First-principles data

formula & system & method & remark & result \\
\hline
Nb solute at the (10$\bar{1}$2)[1$\bar{2}$10] symmetrical tilt grain boundary in hcp Ru & 1 solute atom per 0.69 nm² & RPBE & the same calculation in r2SCAN missed its lab check & impurity segregation energy from substitutional solution in bulk ruthenium, energetically most favourable site (negative if bound) -0.53 eV \\
α-Al$_{2}$O$_{3}$(0001), hydroxylated, 15.3 bridging OH groups/nm² & reaction O-SiMe3* + ZnEt2 → O-ZnEt* + SiMe3Et (inhibitor's displacement; following O-H* + SiMe3(NMe2) → O-SiMe3* + HNMe2; the grafted Si is bonded to one O of the surface), cell cross-section 1.37 nm² parallel to the surface & ωB97M-V//r2SCAN+rVV10 & not checked against measurements; a lower path may exist & activation energy from the adsorbed state 3.83 eV; TS energy vs. separated reactants 2.97 eV; E$_{b}$,rev referenced to the adsorbed products 3.58 eV; overall energy barrier including desorption (largest rise from any state to a later one) 3.83 eV \\
Si(100)-(2×1), with one OH and one H on each dimer, and every OH on the same side of the row & reaction O-H* + SiH2(NEt2)2 → O-SiH2(NEt2)* + HNEt2 (first ligand exchange), 1.18 nm² cell & ωB97M-V//r2SCAN+rVV10 with a CCSD(T) cluster correction & not checked against measurements & energy of adsorption before reaction, with negative values for bound states -0.88 eV; overall reaction energy, from separated reactants to separated products -0.94 eV; reaction energy from separated reactants to adsorbed products, before desorption -1.46 eV; E$_{des}$ of the gaseous product 0.52 eV \\
gas-phase dissociation NbO(OMe)⁻ → Nb(OMe)⁻ + O & - & ωB97M-V//ωB97X-D3(BJ) & not checked against measurements; a ground state's spin is unsure & D(0 K) 7.76 eV \\
gas-phase reaction SiF3(NH2) → SiF3 + NH2 & - & ωB97M-V//PBE0-D3(BJ) & not checked against measurements & BDE_298 503.7 kJ mol⁻¹; Gibbs energy change on reaction at 298 K and 1 bar 458 kJ mol⁻¹; Gibbs energy change on reaction at 500 K and 1 bar 427 kJ mol⁻¹; Gibbs energy change on reaction at 700 K and 1 bar 396 kJ mol⁻¹ \\
In-Ga-Zn oxide (amorphous, 2:1:2 metal atomic ratio) & O atom (bonded to 1 In and 3 Zn at 1.91 to 2.11 Å), quenched, defect-free, sample ID 3 & r2SCAN & such values missed their lab check; a learned potential made the glass & ¹⁷O quadrupolar coupling constant C_Q -1.27 MHz; asymmetry parameter η of the electric field gradient tensor 0.82 \\
reaction SbF⁻(g) → Sb(g) + F⁻(g) & - & ωB97M-V//ωB97X-D3(BJ) & not checked against measurements & D(0 K) 2.15 eV \\
InGaZnO$_{4}$ in a low-density amorphous state at 5.53 g/cm³ & O atom (neighbours Zn at 1.91 Å (which has 4 O), Ga at 1.92 Å (5 O), Zn at 2.00 Å (4 O), Ga at 2.09 Å (4 O); 2.44 Å from the defect) at interstitial H (charge -1; as H on metal; nearest metals Ga at 1.6 Å, Zn at 2.0 Å, Ga at 2.6 Å, Zn at 3.1 Å and In at 3.2 Å) & r2SCAN & not checked against measurements; a learned potential made the glass; usually not the lowest form at this charge; without the cell's charged background, about 0.2 eV higher per unit of positive charge; with the core hole its sign may differ & initial-state O 1s core-level binding energy shift relative to the O average in the defect-free film -0.28 eV; initial-state O 1s core-level shift (CLS) from the same atom's binding energy in the pristine structure -0.78 eV \\